β-Ga2O3 (C2/m) with Sb on 2.5% of the Ga sites (9.5×10²⁰ cm⁻³) (periodic array of neutral dopants, site beside 6 O, at the undoped r2SCAN lattice, a competing form, moved to the site beside 4 O, site symmetry 1) was studied in r²SCAN (remark: not checked against measurements), where its energy relative to the preferred form with site symmetry m equals 0.32 eV, its average Sb nearest-neighbor distance equals 2.040 Å, its minimum nearest-neighbour distance of Sb equals 1.994 Å, its max. Sb NN distance equals 2.098 Å and its Sb displacement from the substitutional site equals 0.35 Å.
Within r²SCAN, rhombohedral InGaZnO<sub>4</sub> (R3m) with F substituting for 2.78% of the O (1.4×10²¹ dopants per cm³) (crystal with Ga and Zn in separate layers, periodic array of neutral dopants, site beside 1 Ga and 3 Zn, at the undoped r2SCAN lattice, second-lowest competing form, moved to the site beside 1 Zn and 3 In, site symmetry m) (remark: not checked against measurements) is found to have an energy relative to the preferred form with site symmetry m of 0.15 eV, an average F nearest-neighbor distance of 2.277 Å, a minimum nearest-neighbour distance of F of 2.102 Å, a max. F NN distance of 2.336 Å and a F displacement from the substitutional site of 0.08 Å.
Within r²SCAN, 1.5×10²¹ cm⁻³ N-doped Si<sub>3</sub>Ge (P-4m2 host, Ge-site dopant fraction 12.5%) (ordered alloy, periodic array of neutral dopants, at the undoped r2SCAN lattice, a competing form, site symmetry -42m) (remark: not checked against measurements) is found to have an energy relative to the preferred form with site symmetry m of 0.23 eV, an average N nearest-neighbor distance of 2.046 Å and a N displacement from the substitutional site of 0.00 Å.